## cubic SrTiO₃ (Pm-3m) containing 1.0×10²¹ cm⁻³ substitutional Ge on Ti sites (6.25% site fraction), neutral dopants in a periodic supercell, undoped r2SCAN lattice parameters, without SOC
r2SCAN results
remark: not checked against measurements
calculated band gap of the pristine host: 2.279 eV
energy separation of filled and empty bands in the doped crystal at the calculated k-points: 2.309 eV

## aqueous cleavage of the Sn-O bond of Sn(CH3)2(OH)-OSn(OH)2CH3 (a cluster model of a tin-oxo resist) by F⁻, pathway with the entering group first bound to the metal, at 1 M etchant with 3 more explicit waters
ωB97M-V/SMD//B3LYP-D4 results
remark: this method missed its lab check; no saddle was found, so a constrained structure stands in for it; includes the metal's uptake of water; the metal may hold too few waters; forms with a further bridge, which can be much lower, were left out
TS2 electronic energy (Sn-O bond breaks, vs. free reactants): -58.1 kJ mol⁻¹

## aqueous half-reaction [WO2Cl2(OH)2]²⁻ + e⁻ ⇌ [WO3Cl2]³⁻ + H2O
ωB97M-V/SMD//B3LYP-D4 with 12 explicit outer waters results
remark: the method's mean absolute error on like measurements is 0.19 V; a species may have a lower form
standard reduction potential E° versus the standard hydrogen electrode: -1.68 V

## Ir(111), with a quarter layer of O in fcc hollows (2×2), surface Ir atom (bonded to 9 Ir, and to N of the adsorbate; 1.1 Å below the adsorbate-free surface's top heavy atom) beside intact adsorbed HNEtMe, coverage 0.98 per nm²
r2SCAN on r2SCAN+rVV10 geometries results
Q_Bader of Ir (ground state): 0.12 e
Bader charge of Ir with the core hole (hole charge included): -0.04 e

## diamond cubic silicon (#227), Ge–Si complex (Ge_Si–Siᵢ), μ_tot(q = +1) = 1 μB, μ_tot(q = 0) = 0 μB, q = 0 in a metastable atomic configuration
HISS results
remark: one charge is never the lowest (negative U); it has rearranged away from the named sites; the carrier changes its orbital on the way; one vibration describes it poorly; from an extrapolated curve; such barriers missed their lab check, and real ones can be far lower
classical h⁺ capture barrier (CCD curve crossing, q_initial = 0): 0.12 eV

## amorphous GeSe₂ network, one N2 molecule, at one cell's bottleneck, in a ring of 10 Ge and 10 Se atoms, centred 2.47 Å from the nearest atom of the undisturbed glass, closest contact N to Se 2.96 Å
PBE0-D3(BJ) on r2SCAN+rVV10 geometries results
remark: not checked against measurements; a learned potential made the glass; the top is approximate, as no saddle converged
permeation barrier (highest point on the lowest-barrier path through the glass, relative to the free gas): 0.43 eV
migration barrier from the lowest-energy site to the highest saddle point on the most favorable path through the glass: 0.66 eV

## HfZrO4 (Pc), Ga on Hf's site next to Ta on Hf's site, polar orthorhombic phase, Hf and Zr in alternate (001) planes, charge -1, spin 1/2, about C1 symmetry, nucleus: Ga with 6 O at 1.94 to 2.24 Å, part of the defect, 3.69 Å from the atom with the most spin
r2SCAN on HSE06 geometries results
remark: the isotropic part lacks core polarization; in a test radical the isotropic part was over 25% off the all-electron value
isotropic hyperfine parameter a(⁶⁹Ga): 11.0 MHz
axial hyperfine coupling constant b of ⁶⁹Ga (with A∥ = a + 2b): 0.37 MHz

## α-alumina, Cl–Ge complex (Cl_O–Ge_Al), charge -1, spin 1/2, about C1 symmetry, nucleus: Cl with 3 Al at 2.12 to 2.22 Å and 1 Ge at 2.65 Å, part of the defect, 2.65 Å from the atom with the most spin
DD-PBE0 on HSE06 geometries results
remark: the sign means little, as η is near 1
³⁵Cl nuclear quadrupole coupling constant e²qQ/h: 16.9 MHz

## the reaction Ru(dmbd)(CO)3* → Ru(dmbd)(CO)2* + CO* on Ru(10-15) precovered with 5.9 CO per nm², 1.69 nm² cell, dmbd: 2,3-dimethylbutadiene
optB88-vdW//rev-vdW-DF2 results
remark: the same calculation in rev-vdW-DF2 missed its lab check on clean surfaces' barriers; no saddle, and the path may rise further
ΔE_max of the proposed path vs. adsorbed reactant: 0.25 eV

## gaseous SbBr3, name: antimony tribromide
G0W0@ωB97X-D3(BJ)//ωB97X-D3(BJ) results
remark: not checked against measurements
electron binding energy of occupied level 2, numbered downward from the highest with degenerate levels taken together: 10.7 eV
electron binding energy of occupied level 3, numbered downward from the highest with degenerate levels taken together: 11.4 eV
electron binding energy of occupied level 4, numbered downward from the highest with degenerate levels taken together: 12.4 eV
electron binding energy of occupied level 5, numbered downward from the highest with degenerate levels taken together: 13.2 eV
electron binding energy of occupied level 6, numbered downward from the highest with degenerate levels taken together: 18.1 eV
electron binding energy of occupied level 7, numbered downward from the highest with degenerate levels taken together: 24.1 eV

## dissociation of Mo(NH₃)P(PF₃)₃* into MoP(PF₃)₃* and NH₃* on Mo/N-terminated β-Mo₂N(001)
harmonic transition-state theory on optB88-vdW//rev-vdW-DF2 results
remark: the same calculation in rev-vdW-DF2 missed its lab check on barriers; the program warned about an electronic state
lg(k_rev/s⁻¹) at 300 °C, site-normalised, unit coverages: 2.2

## GaAs (F-43m), Ni on Ga's site at the perfect screw dislocation, Burgers vector 1/2⟨110⟩, line along ⟨110⟩, core structure: glide set, reconstructed with a double period, one defect per 16.0 Å of line
dielectric-dependent r2SCAN hybrid on r2SCAN geometries results
remark: the same calculation in r2SCAN missed its lab check in Si
defect–dislocation interaction energy at defect charge q = -1, with attraction counted as positive: 0.48 eV

## the reaction Rh(EtCp)(cod)* → Rh(EtCp)* + cod* on Rh(111) precovered with 5.7 CO per nm², 1.57 nm² cell, cod: 1,5-cyclooctadiene
rev-vdW-DF2 results
remark: this method missed its lab check on clean surfaces' barriers; the barrier may be too high, as the path starts above the reactants' lowest state; any barrier to entering the layer is left out; DFT didn't follow the whole path
Ea,app (from the gas-phase reactant): -0.55 eV

## monoclinic ZrO2 (P21/c), Ga on Zr's site next to N on O's site, in its lowest form at each charge
DD-r2SCAN results
remark: not checked against measurements
E(+4/+3) - E_VBM: 1.09 eV
∂(ε(+4/+3) − E_VBM)/∂P: -6 meV/GPa
linear pressure coefficient of E_CBM − ε(+4/+3): 8 meV/GPa

## monoclinic HfO2 (P21/c), Mg on Hf's site next to interstitial Cu, charge +2, spin 1/2, about C1 symmetry, nucleus: O with 2 Hf at 2.12 to 2.17 Å and 1 Mg at 2.15 Å, with the most spin
r2SCAN on HSE06 geometries results
remark: in a test radical the isotropic part was over 25% off the all-electron value
isotropic ¹⁷O HFCC: -82.8 MHz
¹⁷O anisotropic HFCC A_aniso (A∥ = A_iso + 2A_aniso): -105 MHz

## Bi at the coincidence boundary between Cu (001) and TiN (001), Γ = 1/0.83 atoms/nm², 13:9 interface supercell, twisted by 33.7°, TiN lattice strained 1.5% and 1.5%
PBEsol results
remark: not checked against measurements; an idealized interface, with no sites tried inside the TiN
minimum segregation energy over all sites, relative to a substitutional site in bulk Cu (negative if bound): -1.34 eV

## trigonal Ta₂N (ditantalum nitride) (#162), B in an interstitial position (Bᵢ), stablest configuration, B reservoir: α-rhombohedral B
r2SCAN+rVV10 on rescaled r2SCAN geometries results
remark: not checked against measurements; the lowest interstitial has a host atom off its site, which may take a high barrier to reach; in the undisturbed crystal it would dissolve less, bind to vacancies more strongly and perhaps move faster
dissolution energy neglecting zero-point vibrations: 0.10 eV

## hydroxylated α-cristobalite SiO₂(101) with 4.9 single silanols per nm², reaction O-Fe(C5H5)* + H2O + H2O → O-Fe(OH)* + CpH + H2O (co-reactant's ligand exchange; following O-H* + FeCp2 → O-Fe(C5H5)* + CpH; the grafted Fe is bonded to one O and one OH of the surface), surface supercell of 1.63 nm²
r2SCAN+rVV10 results
ΔE_ZPE of the intrinsic activation barrier (adsorbed state → TS): -0.14 eV
zero-point correction to ETS, with the separated reactants as the zero of energy: 0.07 eV
zero-point correction to the co-adsorption energy of both molecules before reaction: 0.21 eV
ZPE(separated products) − ZPE(separated reactants): 0.02 eV

## amorphous In-Ga-Zn oxide (In:Ga:Zn = 10:1:1), O atom (bonded to 2 In, 1 Ga and 1 Zn; 3.88 Å from the defect) at interstitial H (charge -1; as H on metal; nearest metals In at 1.8 Å, Ga at 2.3 Å, In at 2.9 Å, In at 2.9 Å and In at 3.7 Å)
LAK on r2SCAN geometries results
remark: such values missed their lab check; a learned potential made the glass; usually not the lowest form at this charge
¹⁷O quadrupolar coupling constant C_Q: -3.26 MHz

## SiC (polytype 3C, space group F-43m, dopant Se, Si-site dopant occupancy 3.12%, concentration 1.5×10²¹ cm⁻³), periodic dopant array, charge state q = 0, cell fixed to the undoped r2SCAN lattice, local symmetry -43m, no SOC
LAK on r2SCAN geometries results
remark: the same calculation in HSE06 missed its lab check; another form is close in energy, and other methods may prefer it; the mass is rough, as the band is strongly mixed
electron conductivity effective mass: 0.552 m_e
plasma energy Ep without background dielectric screening: 2.75 eV

## Ge(001)-(2×1) with all other surface sites capped by Cl, reaction SnCl4(g) → SnCl3* + Cl* (dissociative adsorption) at the two atoms of one dimer (bare Ge and bare Ge), surface supercell of 2.56 nm²
RPBE//r2SCAN+rVV10 results
remark: r2SCAN+rVV10 missed its lab check on barriers
energy barrier measured from the adsorbed state: 0.30 eV
saddle-point energy relative to the separated reactants: 0.55 eV
ΔE‡_rev, largest rise from a minimum to a saddle: 0.87 eV
overall energy barrier (largest rise from any state to a later one): 0.55 eV

## heterostructure of Al₂O₃ on 4H-SiC with (0001) substrate orientation, Al atom (bonded to 5 O at 1.82 to 2.01 Å; 1.7 Å from the defect's centre; 1.9 Å into the amorphous Al2O3 from the interface at the C face (000-1) of 4H-SiC) at an O vacancy (charge +2; 2.1 Å into the amorphous Al2O3 from the interface at the C face (000-1) of 4H-SiC) in a stack
HSE06 ΔSCF results
remark: atoms' shifts narrowly missed their lab check; one small model of the interface; includes a wider rearrangement of the stack; the frozen core made Al's shifts 12% off in test molecules
Al 2p core-level shift relative to the same atom in the defect-free structure: 1.39 eV

## H interstitial near the Ge(110) interface with GeO₂, 7.7 Å into Ge, measured from interface 1, 2 Ge bonds (q = +1), 1 Ge bonds (q = -1)
HISS results
remark: one site in one model; shallow levels aren't counted; its depth differs with its charge
thermodynamically stable charge state with the Fermi level at the Ge valence band maximum: 1 e
stable charge state at the Ge CBM: -1 e

## pristine Pt(111), surface Pt atom (bonded to H and 9 Pt, and to Si of the adsorbate; 0.2 Å above the adsorbate-free surface's top heavy atom) beside reacted SiHMe3 (split into C3H9Si (on Pt) and H (on Pt)), coverage = 0.94/nm2
PBEsol ΔSCF on r2SCAN+rVV10 geometries results
remark: its lab check passed, but had no case like this; other products may be lower
Pt 4f7/2 BE (vs. EF, one-point calibration to experiment): 71.43 eV
XPS chemical shift of Pt 4f7/2 from the substrate component: 0.37 eV

## isolated Ag adatom on single-layer MoSe₂
r2SCAN+rVV10 results
remark: this method missed its lab check on metal adatoms
energy change on adsorbing an isolated atom on the surface (negative if bound): -0.843 eV

## P-4m2 GaAlAs₂ doped with 1.4×10²¹ cm⁻³ Si (12.5% of the Ga sites), ordered alloy, neutral dopants in a periodic supercell, undoped r2SCAN lattice parameters, without SOC
r2SCAN results
remark: not checked against measurements
calculated band gap of the pristine host: 1.448 eV

## (0001) face of hexagonal-phase La₂O₃ after hydroxylation, with OH at an areal density of 10.0 nm⁻², Al atom (in C2H6Al; bonded to 2 C, and to 2 O of the surface) of the adsorbed product of the step O-H* + AlMe3 → O-AlMe2* + CH4, coverage = 0.83/nm2
HSE06 ΔSCF on r2SCAN+rVV10 geometries results
remark: not checked against measurements; one of several forms of this termination; the surface is metastable, as it has a lower form; the product may have lower forms; a little less sure, as it converged slowly
Al 2p3/2 BE shift from Al bound to 3 C in gas-phase TMA: -3.12 eV

## cubic Mo₃Si (trimolybdenum silicide) (#223), Hf incorporated on the Mo sublattice (Hf_Mo), element-rich limits at μi = μi(pure element) or where a vacancy formation energy reaches zero, other compounds neglected
optB86b-vdW on r2SCAN geometries results
remark: not checked against measurements
dissolution energy of Hf from bulk Hf (Mo-rich): -0.13 eV
dissolution energy of Hf from bulk Hf (Si-rich): -0.54 eV

## HfF₄(100) slab, ligand transfer F* + CCl4 → Cl* + CFCl3, which hands Cl to a top Hf atom (originally bonded to 6 F), cell area 1.52 nm²
HSE06-D3(BJ)//r2SCAN+rVV10 results
remark: r2SCAN+rVV10 missed its lab check on barriers
energy barrier from the adsorbed state: 0.46 eV
transition-state energy vs. reactants at infinite separation: 0.07 eV
energy barrier of the back reaction from an intermediate: 0.30 eV

## intermediate of the gas-phase ligand exchange Cu(hfac)(cod) + AlH3 → CuH(cod) + AlH2(hfac), singlet, with both the old and the new bonds; cod: 1,5-cyclooctadiene, hfac: hexafluoroacetylacetonate
PW6B95-D3(BJ)//ωB97X-D3(BJ) results
remark: not checked against measurements
298 K enthalpy referenced to the isolated reactants: -144.2 kJ mol⁻¹

## *CH₃C(CH₃)NCCH₃ → *CH₃C(CH₃)N + *CH₃C on the Al-terminated (101̄1) facet of Ni₂Al₃
r2SCAN+rVV10//rev-vdW-DF2 results
remark: not checked against measurements
surface reaction energy ΔE, each adsorbate in its own cell: -1.76 eV

## Si4O5N2 on Si(001), O atom (bonded to 2 Si at 1.60 to 1.61 Å with an angle of 164°; 3.5 Å from the defect's centre; 0.6 Å into the amorphous Si4O5N2 from the interface) at a Si dangling bond (backed by three Si, a model of the Pb1 centre) with added SH (charge 0; 0.4 Å into the Si from the interface) in a stack
HSE06 ΔSCF results
remark: atoms' shifts narrowly missed their lab check; one small model of the interface
O 1s core-level shift relative to the same atom in the defect-free structure: 0.11 eV